Calculated properties

crystal & symmetry & system & method & remark & result \\
\hline
tetragonal ScZrP & P4/nmm & - & HSE06 & - & density of states within about 0.2 eV of the Fermi level 0.692 states/eV per atom \\
cubic V$_{4}$GeSn$_{3}$ & P$\bar{4}$3m & - & r²SCAN & not the ground state & density of states within about 0.2 eV of the Fermi level 1.956 states/eV per atom; spin polarisation near the Fermi level 24.24 %; largest spin moment on one atom 2.450 μB \\
trigonal MoRuIrO$_{6}$ & P3m1 & +1% biaxial strain in the (0001) plane, other dimensions held & HSE06 & - & density of states within about 0.2 eV of the Fermi level 0.163 states/eV per atom; spin polarisation near the Fermi level 23.97 %; largest spin moment on one atom 1.412 μB; energy relative to the unstrained cell 4.473 meV/atom; mean in-plane stress, positive in tension 7.300 GPa \\
orthorhombic InAg$_{3}$ & Pmmm & - & HISS & - & density of states within about 0.2 eV of the Fermi level 0.252 states/eV per atom; mean Fermi velocity 12.66 10⁵ m/s \\
monoclinic IrSnSe$_{4}$ & C2/m & -1.6% biaxial strain in the (100) plane & r2SCAN+D3(BJ) & - & density of states within about 0.2 eV of the Fermi level 0.639 states/eV per atom; energy relative to the unstrained cell 6.108 meV/atom; mean in-plane stress, positive in tension -2.601 GPa \\
monoclinic HfNbTi$_{2}$C$_{4}$ & P2/m & - & HSE06 & - & density of states within about 0.2 eV of the Fermi level 0.167 states/eV per atom \\
C40 TaSi$_{2}$ & P6$_{2}$22 & at 10 GPa & rVV10 & - & density of states within about 0.2 eV of the Fermi level 0.329 states/eV per atom \\
rock-salt ScSe & Fm$\bar{3}$m & +2% biaxial strain in the (001) plane & HSE12s & - & density of states within about 0.2 eV of the Fermi level 0.507 states/eV per atom; mean Fermi velocity 7.974 10⁵ m/s; energy relative to the unstrained cell 11.48 meV/atom; mean in-plane stress, positive in tension 4.218 GPa \\
orthorhombic Ta$_{4}$AgPd$_{5}$ & Cmmm & - & LDA & - & density of states within about 0.2 eV of the Fermi level 0.630 states/eV per atom \\
orthorhombic VAu & Pmma & - & vdW-DF & - & density of states within about 0.2 eV of the Fermi level 1.185 states/eV per atom; mean Fermi velocity 2.442 10⁵ m/s; Drude plasma energy (mean over directions) 3.876 eV; resistivity times mean free path, ρλ (mean over directions) 9.915 10⁻¹⁶ Ω m² \\
cubic W$_{3}$Ti & Pm$\bar{3}$n & - & LDA (VWN) & - & density of states within about 0.2 eV of the Fermi level 1.053 states/eV per atom \\
rhombohedral Mg$_{3}$Cu$_{3}$In & R$\bar{3}$m & - & MS0 & doubtful & density of states within about 0.2 eV of the Fermi level 0.320 states/eV per atom \\
hexagonal WN & P$\bar{6}$m2 & +5.4% shear strain between [1-100] and [11-20] & PBEsol & - & density of states within about 0.2 eV of the Fermi level 0.512 states/eV per atom; mean Fermi velocity 7.066 10⁵ m/s; energy relative to the unstrained cell 23.02 meV/atom; shear stress 13.10 GPa \\
monoclinic BiIn$_{2}$SbTe$_{6}$ & Cm & - & LDA & - & density of states within about 0.2 eV of the Fermi level 0.131 states/eV per atom \\
orthorhombic MoRuNi$_{2}$ & Pmm2 & - & r²SCAN & - & density of states within about 0.2 eV of the Fermi level 0.939 states/eV per atom; mean Fermi velocity 2.748 10⁵ m/s; Drude plasma energy (mean over directions) 4.631 eV; resistivity times mean free path, ρλ (mean over directions) 8.196 10⁻¹⁶ Ω m² \\
trigonal Ag$_{3}$HF$_{2}$ & P$\bar{3}$m1 & - & LAK & - & density of states within about 0.2 eV of the Fermi level 0.063 states/eV per atom \\
tetragonal Hf$_{2}$RhAg$_{3}$ & P4mm & - & r2SCAN+rVV10 & - & density of states within about 0.2 eV of the Fermi level 0.564 states/eV per atom \\
hexagonal EuZnSi & P6$_{3}$/mmc & - & HISS & - & density of states within about 0.2 eV of the Fermi level 0.117 states/eV per atom; spin polarisation near the Fermi level 81.50 %; largest spin moment on one atom 6.984 μB \\
orthorhombic BaSrCo$_{3}$O$_{5}$ & Amm2 & - & PBEsol & - & density of states within about 0.2 eV of the Fermi level 0.656 states/eV per atom; spin polarisation near the Fermi level -65.11 %; shear modulus (Hill average) 55.47 GPa; Young's modulus (Hill average) 143.3 GPa; Poisson's ratio (Hill average) 0.292; longitudinal speed of sound in a polycrystal 5.631 km/s \\
trigonal HgPbS & P3m1 & on the lattice of HgSnS & MS0 & - & density of states within about 0.2 eV of the Fermi level 0.053 states/eV per atom \\
orthorhombic ZrRuAl & Cmcm & - & AM05 & - & density of states within about 0.2 eV of the Fermi level 0.580 states/eV per atom \\
tetragonal Sn$_{2}$CuIn & P4/mmm & - & LDA & - & density of states within about 0.2 eV of the Fermi level 0.424 states/eV per atom \\
hexagonal Ga$_{2}$Sb & P6$_{3}$/mmc & - & optB86b-vdW & doubtful & density of states within about 0.2 eV of the Fermi level 0.415 states/eV per atom \\
orthorhombic Mo$_{3}$Co & Cmmm & - & PBEsol & - & density of states within about 0.2 eV of the Fermi level 0.736 states/eV per atom; mean Fermi velocity 4.254 10⁵ m/s; shear modulus (Hill average) 100.1 GPa; Young's modulus (Hill average) 268.1 GPa; Drude plasma energy (mean over directions) 6.130 eV; resistivity times mean free path, ρλ (mean over directions) 8.195 10⁻¹⁶ Ω m² \\